First-principles data

According to r²SCAN, BaCaMo<sub>2</sub>O<sub>8</sub> in I-4, No. 82 has a crystal density of 4.622 g cm⁻³, an average nearest-neighbour interatomic distance of 1.913 Å, a unit-cell parameter a of 5.443 Å, a lattice parameter c of 12.06 Å, an average bond length from Ba to its 8 closest atoms of 2.690 Å and an average bond length from Ca to its 8 closest atoms of 2.553 Å.